- V2Cu3Pd3 (Fmmm): WC (remark: doubtful: it includes the strain energy of another functional's geometry) formation energy per atom 0.0 eV atom⁻¹
- Pb2GeS3 (Amm2), on the lattice of Pb2SnS3: PBEsol conduction-band effective mass 0.21 mₑ
- Hf3Pt2FeAl3 (P-62m, no. 189): r2SCAN+SOC (remark: doubtful) electronic DOS in a window of about ±0.2 eV centered on the Fermi energy 0.425 states/eV per atom
- Ti3Ag3Au (Cmmm, no. 65): PBEsol first-shell Au bond distance (max.) 3.315 Å
- MnRhCoAl (P-43m, no. 215): TM (remark: doubtful: it includes the strain energy of another functional's geometry) ΔE relative to the F-43m configuration 45.06 meV atom⁻¹
- beryllium selenide (P-3m1, no. 164), in the BeS lattice: HSE06+D3 calculated band gap E_g 3.2 eV; vs experiment: unstrained BeSe (adamantine, F-43m): band gap = 4.3 eV (300 K)
- Hf4Ni4BiSb3 (Fmm2, no. 42): r2SCAN+D3(BJ) electronic DOS in a window of about ±0.4 eV centered on the Fermi energy 0.559 states/eV per atom
- FeTaNbO6 (Cm, no. 8), parallel magnetic moments: r2SCAN maximum site-projected spin moment 3.644 μ_B
- VNi (P4/mmm, no. 123): r2SCAN volume per atom 12 A^3/atom
- TaNi5 (P-62m, no. 189): r2SCAN electronic DOS in a window of about ±0.2 eV centered on the Fermi energy 0.761 states/eV per atom
- Co3Pt2Cu (C2/m), -1.5% biaxial strain in the (001) plane: PBEsol+DMFT largest lasting magnetic moment of any d shell in the paramagnetic regime 1.263 μ_B, maximum short-time (τ = 0) d-shell moment 1.772 μ_B, effective mass enhancement 2.810
- Mn3AsCl2Br (Pm, no. 6), (010) in-plane biaxial strain of -1.5%, no out-of-plane cell relaxation: PBEsol+DMFT largest lasting magnetic moment of any d shell in the paramagnetic regime 4.827 μ_B, maximum short-time (τ = 0) d-shell moment 4.845 μ_B